First-principles data

## zirconium diboride (ZrB₂) (P6/mmm), O trapped at a vacancy of Zr, oxygen with 2 B in its first coordination shell
DFT-r2SCAN results
d_min(O-B): 1.49 Å
O–vacancy distance (vacancy on the nearest ideal Zr site): 1.41 Å